Computed values

With r²SCAN, we obtain for Zr₂Ni₂Ga (Cmmm, #65) a ΔH_f of -0.6 eV/atom.

With GLLB-SC, we obtain for 6H-silicon carbide ((0001) biaxial strain, ε = +0.8%) a calculated band gap of 3.3 eV. Experimentally, unstrained SiC (6H, P63mc) has a band gap of 3.02 eV (298 K).

With GGA-PBEsol, we obtain for LiMgSeCl (R3m, #160) a K_0 of 31 GPa.

With r²SCAN, we obtain for BaCrF₆ (R-3m, #166) (pressure: 12 GPa) (remark: without LO-TO splitting) a highest-frequency Γ mode without LO–TO splitting of 679 cm⁻¹.